According to r2SCAN meta-GGA, As2SrZn2 [I4/mmm] has a m_e* in the ab plane of 0.18 mₑ and a conduction-band effective mass along c of 1.1 mₑ. At the r2SCAN meta-GGA level, Si2Sr [P-3m1] shows a nearest-neighbour spacing d(Si–Si) of 2.43 Å and a NN Sr–Si separation of 3.17 Å. According to r2SCAN meta-GGA, Ag2O4Y [C2/c] has a m_e* of 2.20 mₑ. According to r²SCAN shifted to the HSE06 gap, YBi(AsO4)2 [I-4m2] has a refractive index n (λ → ∞) of 1.93, a high-frequency dielectric constant of 3.74, an optical constant n at 589 nm of 1.97, an optical anisotropy Δn in the long-wavelength limit of 0.078, a birefringence (λ = 589 nm) of 0.077 and an Abbe number (ν_d) of 34.